According to WC, intermetallic MnFeCo3Ni3 (space group No. 99) has a density of states within about 0.2 eV of the Fermi level of 1.233 states/eV per atom, a spin polarisation near the Fermi level of 4.44 % and a largest spin moment on one atom of 2.641 μB.
According to revPBE, potassium lead copper bromide (K2PbCuBr6) (space group No. 225) has a volume of 35.5 Å³/atom.
According to PBE+D3(BJ), indium gallium telluride (InGa3Te4) (space group No. 156) (-1% uniaxial deformation along [1-100]) has an energy relative to the unstrained cell of 0.621 meV/atom and a uniaxial stress, positive in tension of -0.599 GPa.
According to GGA-PBE, cobalt ruthenium silicide (CoRu2Si6) (space group No. 164) has a density of states within about 0.2 eV of the Fermi level of 0.428 states/eV per atom.
According to GGA-PBEsol, intermetallic TiMoAl6 (space group No. 123) (-1.2% (001) biaxial strain) has a lattice constant a of 3.745 Å, a lattice constant c of 8.470 Å, a density of 4.274 g/cm³, a mean distance to the nearest neighbour of 2.648 Å, a shortest distance from Mo to its first shell of neighbours of 2.648 Å and a longest distance from Mo to its first shell of neighbours of 2.836 Å.
At the LDA level, MoSeTe (space group No. 160) (+3% [1-100]/[0001] shear strain) shows a hole mass (harmonic mean over directions) of 1.056 m_e.
At the LDA level, niobium molybdenum nitride (NbMoN2) (space group No. 156) shows a density of states within about 0.4 eV of the Fermi level of 0.391 states/eV per atom.
At the GGA-PBEsol level, FeCo3Ni (space group Cm) shows a density of states within about 0.2 eV of the Fermi level of 1.023 states/eV per atom, a spin polarisation near the Fermi level of -66.55 % and a largest spin moment on one atom of 2.470 μB.
At the GGA-PBE level, rutile (O2Ti) (-1% uniaxial deformation along [001]) shows a mean transverse strain of 0.342 %.
At the r²SCAN level, Nb2TaVO8 (space group Cmm2) (remark: not the ground state; doubtful) shows a formation energy of -2.85 eV/atom.
According to GLLB-SC, C8GeSi7 (space group No. 156) has a hole mass (harmonic mean over directions) of 0.700 m_e.
At the GFN1-xTB (tight binding) level, Cu (+2.4% uniaxial deformation along [111]) shows an energy relative to the unstrained cell of 0.701 meV/atom and a uniaxial stress, positive in tension of 1.036 GPa.
At the GGA-PBEsol level, α-AlCl4Cu (+0.5% uniaxial deformation along [001]) shows a lowest optical phonon at the zone centre (negative if imaginary) of 51.85 cm⁻¹, a mean electronic relative permittivity of 3.172, a long-wavelength refractive index (mean over directions) of 1.781 and a birefringence (extraordinary less ordinary index) of 0.048.
According to EAM (force field), intermetallic Co2AgCu (space group No. 160) has a bulk modulus of 138 GPa.
According to GGA-PBEsol, scandium indium nitride (ScInN2) (space group No. 166) has a calculated smallest direct gap of 2.520 eV.
According to GGA-PBE, HfO8SiTiZr (space group No. 119) ((110) in-plane biaxial strain of +2%, no out-of-plane cell relaxation) has a calculated smallest direct gap of 3.464 eV.
At the SCAN level, strontium tin niobium oxide (Sr2SnNbO6) (space group No. 123) (remark: doubtful: it includes the strain energy of another functional's geometry) shows a formation energy of -2.79 eV/atom.
At the LDA level, titanium tantalum oxide (Ti5TaO10) (space group No. 38) (remark: doubtful: it includes the strain energy of another functional's geometry) shows a formation energy of -3.24 eV/atom.
At the GGA-PBEsol level, a sheet of B2PN (+1.6% uniaxial strain along a shortest lattice vector) shows a calculated smallest direct gap of 2.026 eV.
At the RPBE level, chromium ruthenium iridium nitride (Cr6RuIrN2) (space group No. 123) shows a density of states within about 0.2 eV of the Fermi level of 1.266 states/eV per atom.
At the rev-vdW-DF2 level, lead tin oxide (PbSn5O6) (space group No. 99) (+1.5% (001) biaxial strain) shows an energy relative to the unstrained cell of 3.557 meV/atom and a mean in-plane stress, positive in tension of 2.183 GPa.
According to GGA-PBE, HfMg4O8Si (space group No. 216) has an electron effective mass of 0.37 m_e.
At the PW91+SOC level, rock-salt RbBr (space group Fm-3m) (at 2 GPa) shows an electron effective mass of 0.36 m_e.
According to GFN1-xTB (tight binding), C2GeSi (space group No. 12) (pressure: 3 GPa) has a volume of 11.5 Å³/atom.